Crystal, Symmetry, Case, Functional, Remark, Transverse elastic wave velocity in the polycrystal [km/s], Elastic Debye temperature θ_D [K]
ordered Ba0.5Sr0.5PdGe3, "Amm2, orthorhombic", -, SevenNet-l3i5 (machine-learned potential), -, 1.607, 192.9
Na2GeBr3Cl, "Amm2, orthorhombic", -, LDA, -, 1.755, 197.4
GaB2P3, "P3m1, trigonal", -, HISS, -, 5.671, 769.4
Pd6AgAu3Sn2, "Cm, monoclinic", -, MACE-MPA-0 (machine-learned potential), -, 1.692, 220.6
TaWNi, "Ima2, orthorhombic", -, EAM (force field), -, 2.478, 336.8
InGaAlN3, "P63mc, hexagonal", -, PBEsol, -, 3.829, 549.6
CsZnAgSe2, "Cmme, orthorhombic", -, N12, -, 1.205, 130.0
ordered Cs0.5K0.5BiO2, "C2, monoclinic", -, MACE-MPA-0 (machine-learned potential), -, 1.150, 131.6
K2AuCoO4, "Pm, monoclinic", -, PBEsol, -, 1.905, 240.1
GaB2N2P, I-4m2, -, vdW-DF2, -, 4.887, 745.5
HgGa2S2Se2, "C2, monoclinic", -, PBEsol, -, 1.962, 226.1
AuBiW2O8, P-1, -, HSEsol, -, 2.213, 308.6
MnRe2FeB4, "Pm, monoclinic", -, PET-OMat-S (machine-learned potential), -, 3.221, 510.9
MoW2N6, "C222, orthorhombic", -, BEEF-vdW, -, 2.089, 254.6
ordered Na0.5Li0.5CuS, "Imm2, orthorhombic", -, PET-OMat-S+D3(BJ) (machine-learned potential), -, 2.789, 373.2
Mg2TaN3, "C2/c, monoclinic", -, PBEsol, -, 3.445, 497.2
Ti2Cu3Ga, "R-3m, rhombohedral", -, PBEsol, -, 3.272, 455.0
Al2GeO5, Cmcm, -, PBEsol, -, 4.877, 752.4
ordered In0.5Al1.5NP, "P3m1, trigonal", -, HSE06, -, 3.957, 516.9
Fr2CsRbPt2H4, Amm2, -, HISS, -, 0.903, 101.0
MgGaAlSeSTe2, "P1, triclinic", -, SevenNet-0 (machine-learned potential), -, 1.798, 195.6
Co3NiCu2Sn2, "Fmmm, orthorhombic", -, MACE-MPA-0 (machine-learned potential), -, 2.558, 361.0
FrAgCu2TeSe, "Cm, monoclinic", 1 + 1 superlattice, PBEsol, -, 1.185, 122.8
Ba2CaRuSe6, "I4/m, tetragonal", -, PBEsol, -, 1.576, 177.5
ordered La3Al0.5In0.5C, "Fm-3m, cubic", -, HSE06, -, 2.731, 293.0
ordered ZnSnS1.5Se0.5, "Cm, monoclinic", -, PBEsol, -, 1.440, 164.9
Rh2SnPb3, "Pn-3m, cubic", -, MACE-MPA-0 (machine-learned potential), -, 1.435, 165.9
ordered MgHfAs0.5P1.5, "Pm, monoclinic", -, PET-OMat-S (machine-learned potential), -, 2.846, 350.8
CaAg3Au2, Imm2, -, PET-OMAD-S (machine-learned potential), -, 1.746, 218.2
Co4NiPtGa6, I4/mmm, -, SevenNet-0 (machine-learned potential), doubtful: it relaxed to a cell whose proportions differ from the given one's by over 8%, 1.956, 282.7
ordered Cs0.5K0.5CdAs0.25P0.75, "Cm, monoclinic", -, PBEsol, -, 2.116, 225.1
AlIrF6, "R-3, rhombohedral", -, vdW-DF-C09, -, 2.702, 403.5